Crystal, Symmetry, System, Method, Result
chalcopyrite ZnGeAs2, I-42d, "bands: hse06, direction: fastest, kelvin: 300, field: 100, length: 50", ensemble Monte Carlo (on r²SCAN's valleys corrected by HSE06), peak electron drift velocity 1.48 10⁷ cm/s; electric field to reach 90% of the maximum electron drift velocity 1.2 kV/cm; field strength at which the electron drift velocity vd peaks 1.7 kV/cm; drop in electron drift velocity from its peak to its value at twice the peak field 29 %; electron drift velocity under an applied field of 100 kV/cm 0.57 10⁷ cm/s; average electron energy at 100 kV/cm 0.520 eV
Cd2InSbTe2, Pmn2_1, "bands: hse06, direction: fastest, kelvin: 300, field: 100, length: 50", ensemble Monte Carlo (on r²SCAN's valleys corrected by HSE06), "peak electron drift velocity 1.63 10⁷ cm/s; electric field to reach 90% of the maximum electron drift velocity 4.5 kV/cm; field strength at which the electron drift velocity vd peaks 6.0 kV/cm; drop in electron drift velocity from its peak to its value at twice the peak field 32 %; transient electron drift velocity averaged over the initial 50 nm at 100 kV/cm 5.34 10⁷ cm/s; longitudinal electron mobility (∥ E, Monte Carlo) 3900 cm²/Vs"
CuAlS2, Pna21, "bands: hse06, direction: fastest, kelvin: 300, field: 100, length: 50", ensemble Monte Carlo (on r²SCAN's valleys corrected by HSE06), peak electron drift velocity 1.61 10⁷ cm/s; electron drift velocity under an applied field of 100 kV/cm 1.39 10⁷ cm/s; transient electron drift velocity averaged over the initial 50 nm at 100 kV/cm 1.91 10⁷ cm/s
4H-gallium phosphide, P6_3mc, "bands: hse06, direction: fastest, kelvin: 300, field: 100, length: 50", ensemble Monte Carlo (on r²SCAN's valleys corrected by HSE06), peak electron drift velocity 1.16 10⁷ cm/s; electric field to reach 90% of the maximum electron drift velocity 62 kV/cm; drop in electron drift velocity from its peak to its value at twice the peak field 12 %; electron drift velocity under an applied field of 100 kV/cm 1.16 10⁷ cm/s; average electron energy at 100 kV/cm 0.164 eV; transient electron drift velocity averaged over the initial 50 nm at 100 kV/cm 1.27 10⁷ cm/s